First-principles data

1. NiAs-type AlP in #194, neutral H interstitial, 48 atoms per supercell: v2-sregTM density of states within about 0.4 eV of the Fermi level 0.100 states/eV per atom